First-principles data

Calculations on scheelite-type scandium orthovanadate in I4₁/a with r2SCAN (remark: doubtful) yield an electron effective mass m* of 3.55 m_0.
Calculations on ordered W₀.₅Mo₀.₅AsBr in P3m1 (ε_biax = -1% in the (0001) plane) with r²SCAN+rVV10 yield an electron effective mass m* of 0.47 m_0.
Calculations on In₂Sc₃GaN₆ in Pm with HSE06 yield an electron effective mass m* of 0.26 m_0.
With HSE06, we obtain for CuZnHgBSe4 in I-4 (+0.5% uniaxial strain along [100]) an electron effective mass m* of 0.13 m_0.
Calculations on POI₃ in Pmn2₁ with PBEsol+D3(BJ) (remark: doubtful) yield an electron effective mass m* of 1.62 m_0.
With rVV10, we obtain for C₄H₅BrClN₃ in P-1 (+4.5% (001) biaxial strain, out-of-plane dimension fixed) (remark: doubtful) an electron effective mass m* of 3.93 m_0.
Calculations on ruthenium tetraphosphide in C222₁ with HSE06 yield an electron effective mass m* of 0.33 m_0.
With PBEsol, we obtain for C₄H₇BrINTe₂ in Cc an electron effective mass m* of 1.91 m_0.
Calculations on Rb₂TiWN₄ in I-4 (+2% (001) biaxial strain, out-of-plane dimension fixed) with HSE06 yield an electron effective mass m* of 0.51 m_0.
Calculations on ordered Mg₀.₂₅Cd₀.₅Zn₀.₂₅Te in P3m1 with mTASK yield an electron effective mass m* of 0.20 m_0.
With vdW-DF-cx, we obtain for PbGe2F6 in C2/m an electron effective mass m* of 0.74 m_0.
With HSE06, we obtain for MgCu₂TiTe₄ in I-4 (remark: doubtful) an electron effective mass m* of 0.69 m_0.